When Cr2CoRh [I4/mmm, tetragonal] is calculated with r2SCAN, the size of the Co NMR quadrupolar coupling CQ is 71.8 MHz, the highest nuclear quadrupole resonance frequency of cobalt is 15.2 MHz, the zz component of the Rh electric-field-gradient tensor in its principal axis system is -1.53 ×10²¹ V/m² and the Rh quadrupolar asymmetry parameter ηQ is 0.46. When MgGa4Al [C2/m, monoclinic] is calculated with r2SCAN, the size of the Al NMR quadrupolar coupling CQ is 4.59 MHz and the highest nuclear quadrupole resonance frequency of aluminum is 1.30 MHz.